Computed values

IrRhO4 [No. 65], vanadium on the Rh site, on 1 of 4 sublattice sites by DFT (PBEsol) -> lattice constant a 6.325 Å, lattice constant b 6.358 Å, lattice constant c 3.097 Å, mean distance from the doped site to its 6 nearest neighbours 1.912 Å, change in volume per atom -0.644 %
15R-silicon carbide [No. 160], P on the C site (site 1 of 5), on 1 of 20 sublattice sites by DFT (PBE) -> lattice constant a 3.124 Å, lattice constant c 38.34 Å, mean distance from the doped site to its 4 nearest neighbours 2.169 Å, change in volume per atom 2.919 %
6R-tantalum(IV) sulfide by r²SCAN+rVV10 -> lattice constant a 3.344 Å, lattice constant c 35.88 Å; vs observed: a = 3.335, c = 35.85 Å (hR6, hexagonal cell)
ordered InSe0.5S0.5 [No. 8] by PBE+D3(BJ) -> lattice constant a 20.50 Å, lattice constant b 3.946 Å, lattice constant c 8.468 Å, density 5.138 g/cm³, mean distance to the nearest neighbour 2.573 Å, β of the conventional cell 105.3 °
WHfCN [No. 156] by DFT (r2SCAN) -> lattice constant a 2.987 Å, lattice constant c 5.789 Å
A15 niobium-germanium by DFT (PBE) -> lattice constant a 5.158 Å; vs observed: a = 5.133 Å (A15)
Pt10HgPbSi2 [Pmmm] by DFT (PBEsol) -> lattice constant a 3.949 Å, lattice constant b 7.150 Å, lattice constant c 7.897 Å
B3N2P [Cm], Al substituting for B (site 4 of 6), 1 in 18 by DFT (PBE) -> lattice constant a 10.68 Å, lattice constant b 2.784 Å, lattice constant c 6.810 Å, mean distance from the doped site to its nearest neighbour 1.766 Å, change in volume per atom 4.100 %
ordered Mg0.5Cd0.5 [No. 156], biaxially strained by +1.5% in the (0001) plane by DFT (PBE) -> lattice constant a 3.273 Å, lattice constant c 14.59 Å
Nb4C2PS [No. 187], O on the C site, (0001)-oriented, in-plane biaxial strain of +2.4%, 1 of 8 sites doped by DFT (PBE) -> lattice constant a 3.382 Å, lattice constant c 11.44 Å, mean distance from the doped site to its 6 nearest neighbours 2.443 Å, change in volume per atom 0.411 %
ordered Mg0.75Zn0.25O [No. 8] by DFT (r2SCAN) -> lattice constant a 10.37 Å, lattice constant b 3.477 Å, lattice constant c 10.37 Å, β of the conventional cell 109.1 °
AuPd [No. 166], +1% biaxial strain in the (0001) plane ({111} of the parent cubic lattice) by DFT (PBEsol) -> lattice constant a 2.846 Å, lattice constant c 13.59 Å
GaScYN3 [No. 156], Cd on the Sc site, on 1 of 4 sublattice sites by DFT (PBEsol) -> lattice constant a 3.245 Å, lattice constant c 7.721 Å, mean distance from the doped site to its 6 nearest neighbours 2.354 Å, change in volume per atom 1.324 %
NiFe [Fmmm], Cu substituting for Ni (next to 7 Fe and 5 Ni), 6.25% Cu by DFT (PBEsol) -> lattice constant a 4.924 Å, lattice constant b 7.044 Å, lattice constant c 9.993 Å, mean distance from the doped site to its 12 nearest neighbours 2.487 Å, change in volume per atom 0.236 %
L12 FePt3 [No. 221], Ru on the Fe site, doped with 12.5% ruthenium by DFT (PBEsol) (remark: not the ground state; doubtful) -> lattice constant a 3.857 Å, mean distance from the doped site to its 12 nearest neighbours 2.740 Å, change in volume per atom 0.281 %
C40 tantalum disilicide by DFT (LDA) -> lattice constant a 4.738 Å, lattice constant c 6.517 Å, density 9.322 g/cm³, mean distance to the nearest neighbour 2.552 Å, shortest distance between two atoms 2.536 Å; vs observed: a = 4.782, c = 6.569 Å (CrSi2 type, hexagonal), density 9.14 g/cm³ (given as specific gravity)
ordered Ta0.5Nb0.5As0.25P0.75 [No. 5], Se on the As site, on 1 of 4 sublattice sites by DFT (PBEsol) -> lattice constant a 4.728 Å, lattice constant b 11.38 Å, lattice constant c 4.728 Å, mean distance from the doped site to its 6 nearest neighbours 2.571 Å, change in volume per atom -0.013 %
ordered In0.5Ga0.25Al0.25As [No. 25] by DFT (LDA) -> lattice constant a 4.112 Å, lattice constant b 8.223 Å, lattice constant c 5.831 Å
ordered Hf0.5Ti0.5N [No. 187] by DFT (PBE) -> lattice constant a 3.058 Å, lattice constant c 5.280 Å, density 9.879 g/cm³, mean distance to the nearest neighbour 2.191 Å, shortest distance between two atoms 2.177 Å
AlGa2YN4 [No. 6] by DFT (PBEsol) -> lattice constant a 5.198 Å, lattice constant b 3.304 Å, lattice constant c 5.853 Å, density 5.144 g/cm³, mean distance to the nearest neighbour 1.942 Å, mean distance from Y to its 4 nearest neighbours 2.197 Å
Sb2STe2 [No. 156], Se on the S site (site 2 of 3), on 1 of 9 sublattice sites by PBE+D3(BJ) -> lattice constant a 4.152 Å, lattice constant c 28.85 Å, mean distance from the doped site to its 3 nearest neighbours 2.844 Å, change in volume per atom 0.560 %
ordered Ge0.375Si0.625 [No. 160] by DFT (PBE) -> lattice constant a 3.947 Å, lattice constant c 38.57 Å
MoTaO4 [P-421m] by DFT (LDA) -> lattice constant a 4.872 Å, lattice constant c 5.616 Å, density 8.494 g/cm³, mean distance to the nearest neighbour 1.975 Å, mean distance from Ta to its 6 nearest neighbours 2.031 Å
TaPbS2 [P63/mmc], O substituting for S, 6.25% O by DFT (r2SCAN) -> lattice constant a 3.341 Å, lattice constant c 17.90 Å, mean distance from the doped site to its 3 nearest neighbours 2.091 Å, change in volume per atom -1.023 %
ordered HfSe0.25S0.75Te [No. 156] by PBE+D3(BJ) -> lattice constant a 7.499 Å, lattice constant c 6.289 Å, density 7.588 g/cm³, mean distance to the nearest neighbour 2.657 Å, mean spacing of the layers 6.288 Å
ordered AlP0.5As0.5 [No. 160], Se on the P site, on 1 of 7 sublattice sites by DFT (PBEsol) -> lattice constant a 3.947 Å, lattice constant c 19.35 Å, mean distance from the doped site to its 4 nearest neighbours 2.547 Å, change in volume per atom 0.456 %
In4Ga3As7 [P1] by DFT (PBEsol) -> lattice constant a 5.908 Å, lattice constant b 7.220 Å, lattice constant c 9.376 Å
NbP [I41md] by DFT (PBE) -> lattice constant a 3.342 Å, lattice constant c 11.45 Å; vs observed: a = 3.33, c = 11.38 Å (NbAs type)
Ni3Sc [No. 221] by DFT (PBEsol) -> lattice constant a 3.655 Å
ordered Ge0.5Si4.5C2 [No. 8] by DFT (r2SCAN) -> lattice constant a 15.03 Å, lattice constant b 3.394 Å, lattice constant c 8.459 Å
sodium indium tungstate [No. 3] by DFT (LDA) -> lattice constant a 4.887 Å, lattice constant b 5.766 Å, lattice constant c 4.991 Å
SrYCoO4 [I4mm], Ba substituting for Sr, 1 in 5 by DFT (PBEsol) -> lattice constant a 3.713 Å, lattice constant c 11.93 Å, mean distance from the doped site to its 9 nearest neighbours 2.673 Å, change in volume per atom 1.306 %